Simulation summary

When an O atom (bonded to 2 In, 1 Ga and 1 Zn at 1.98 to 2.27 Å) in a-InGaZnO (In:Ga:Zn = 2:1:2) (undefected host, quenched structure no. 7) is calculated with r2SCAN (remark: such values missed their lab check; a learned potential made the glass), the ¹⁷O C_Q is -2.19 MHz and the electric field gradient asymmetry parameter is 0.31.
We ran HSE06 on r2SCAN geometries on an O atom (bonded to 3 In and 1 Ga; 3.07 Å from the defect) at an O vacancy (charge 0; the missing O was bonded to 3 In and 1 Ga; nearest metals In at 1.7 Å, Ga at 1.8 Å, In at 2.2 Å, In at 2.6 Å and Ga at 3.0 Å) in amorphous indium gallium oxide with an atomic In:Ga ratio of 1:1 (remark: such values missed their lab check; a learned potential made the glass) and found that its ¹⁷O C_Q is 3.70 MHz.
When an O atom (bonded to 3 Ga; to 3 Ga and 1 Zn without the defect; 2.96 Å from the defect) at interstitial H (charge +1; as a hydroxyl; nearest metals Ga at 2.3 Å, Ga at 2.4 Å, Ga at 2.6 Å, Ga at 3.3 Å and Ga at 3.3 Å) in amorphous gallium zinc oxide with an atomic Ga:Zn ratio of 2:1 is calculated with r2SCAN (remark: such values missed their lab check; a learned potential made the glass), the ¹⁷O C_Q is 5.32 MHz and the electric field gradient asymmetry parameter is 0.54.
We ran r2SCAN on an O atom (bonded to 1 In and 3 Zn; 2.96 Å from the defect) at an O vacancy with one H 3.5 Å away (charge -1; as H on metal; the missing O was bonded to 1 In and 3 Zn; the metals nearest to the vacant site are Zn at 1.5 Å, Zn at 2.0 Å, Zn at 2.1 Å, In at 2.1 Å and In at 3.5 Å) in amorphous indium zinc oxide with an atomic In:Zn ratio of 1:3 (remark: such values missed their lab check; a learned potential made the glass; it may ionize in a larger cell; metals trap two of the electrons, and in HSE06 such forms are almost never as stable as charge +1) and found that its ¹⁷O C_Q is -2.70 MHz and its electric field gradient asymmetry parameter is 0.11.